{"formula": "hexagonal RbPb(CO₃)Cl", "sg": "P6̄m2", "xc": "DD-r2SCANH with spin-orbit coupling", "Eg^dir − Eg (DD-r2SCANH) [eV]": 0.00}
{"formula": "tetragonal In₂SbTe₂", "sg": "I4/mmm", "xc": "DFT (r2SCAN)", "computed band gap Eg [eV]": 0.00}